DFT results

MACE-MPA-0 (machine-learned potential) gives CuIn2Sn2 [C2/c, No. 15] a bulk modulus B of 45 GPa.